DFT results

Compound, Symmetry, Case, Method, Remark, Surface energy [J/m²]
(11-21) hexagonal Ra3ScPo2S3 surface, P63/mcm, -, r²SCAN+rVV10, -, 0.65
(103) tetragonal BiTh2N2 surface, I4/mmm, -, r²SCAN+rVV10, -, 1.07
(331) cubic WTc2Ge surface, Fm-3m, -, r²SCAN+rVV10, -, 2.95
(01-18) rhombohedral La3ThN4 surface, R-3m, -, GGA-PBE, -, 0.69
(10-10) hexagonal Zr3Nb2Ga3B surface, P63/mcm, -, r²SCAN, -, 1.85
(0001) trigonal LaYRu4 surface, P-3m1, -, GGA-PBE, -, 1.20
LiNbO2, P63/mmc, "(0001) surface, another cut", r²SCAN, may be polar, 2.28
(001) tetragonal BaCaPd surface, P4/nmm, -, r²SCAN, -, 0.33
(211) tetragonal Nb5SiSb2 surface, I4/mcm, -, r²SCAN, -, 1.72
(001) tetragonal ScNb4 surface, P4/nmm, -, GGA-PBE, -, 0.83
(221) cubic CeRh3 surface, Pm-3m, -, GGA-PBE, -, 1.63
NaZr2Pt3, Cmcm, (010) surface, r²SCAN+rVV10, -, 0.45
(21-31) hexagonal Ba3MgS3Cl2 surface, P63/mcm, -, r²SCAN+rVV10, perhaps lowered by a distortion, 0.53
(112) tetragonal LaRuGe3 surface, I4mm, -, r²SCAN+rVV10, -, 1.43
(112) tetragonal Ni5CuSi2 surface, P4/mmm, NM calculation, GGA-PBE, -, 1.61
(001) tetragonal ThPa3As surface, I4/mmm, -, r²SCAN, -, 0.94
La2NiSb, Pnma, (101) surface, r²SCAN, -, 0.81
(103) tetragonal Ac2PoO2 surface, I4/mmm, -, r²SCAN+rVV10, -, 0.79
(100) tetragonal CdSb2O6 surface, P42/mnm, -, r²SCAN+rVV10, -, 1.29
AcRhN, P4/mmm, (110) surface, r²SCAN, -, 0.92
(100) γ′-Ni3Al surface, Pm-3m, -, GGA-PBE, -, 2.16
CaAuPb, F-43m, (110) surface, r²SCAN, -, 0.73
(010) orthorhombic BaBi2 surface, Cmcm, -, r²SCAN+rVV10, -, 0.69
(101) tetragonal Cs2SnF4 surface, I4mm, -, r²SCAN+rVV10, perhaps lowered by a distortion, 0.22